Computed values

UTe₄Br₅(001) surface (P-1, no. 2), Br termination above Te, from the bulk band edges
functional: r2SCAN+rVV10
IP: 5.70 eV